First-principles data

- single C atom adsorbed on the bcc Mo(111) surface in each periodic cell, 155 Å² surface cell: DFT-r2SCAN mean Mo-C bond length at the interface with the substrate, added-atom bonds only 2.09 Å